DFT results

Ag2BiSnTe4 in P2/m / r²SCAN+rVV10 / elastic constant (C44): 32.0 GPa / elastic constant (C55): 29.5 GPa / elastic constant (C66): 22.3 GPa / elastic constant (C15): -9.3 GPa / elastic constant (C25): 9.9 GPa / elastic constant (C35): -2.3 GPa
NiMn<sub>2</sub>Se<sub>4</sub> in C2/m, monoclinic / r2SCAN / elastic constant (C46): -0.7 GPa